Calculated properties

DFT-r2SCAN predicts that Be_Ti in a-TiN (site average) (remark: not checked against measurements; a learned potential made the glass; only 1 site gave a value; sites were chosen for an easy hop of the host's atom) has a barrier to jump into a neighbouring Ti vacancy of 0.33 eV and a ΔE$_a$ vs Ti self-diffusion, vacancy hop (barrier difference − binding) of -0.75 eV. PBEsol on r2SCAN geometries predicts that Pd_Ti in a-Ti$_{38}$B$_{25}$N$_{37}$ (site average) (remark: not checked against measurements; a learned potential made the glass; sites were chosen for an easy hop of the host's atom) has a barrier to jump into a neighbouring Ti vacancy of 0.79 eV. PBEsol on r2SCAN geometries predicts that Na_Ti in a-TiB$_2$ (site average) (remark: not checked against measurements; a learned potential made the glass; some hops end in hardly any well; sites were chosen for an easy hop of the host's atom) has a barrier to jump into a neighbouring Ti vacancy of 0.58 eV and a ΔE$_a$ vs Ti self-diffusion, vacancy hop (barrier difference − binding) of -1.36 eV. DFT-r2SCAN predicts that Re_Ti in a-TiSi (site average) (remark: not checked against measurements; a learned potential made the glass; sites were chosen for an easy hop of the host's atom) has a barrier to jump into a neighbouring Ti vacancy of 1.30 eV.